Computed values

* rock-salt YTe (space group Fm-3m, #225): DFT (PBEsol) D_calc 6.40 g/cm^3, D(E_F) 0.57 per eV per atom
* CdZnGe2As4 (space group I-4, #82): r2SCAN meta-GGA G 37 GPa, tensile modulus 93 GPa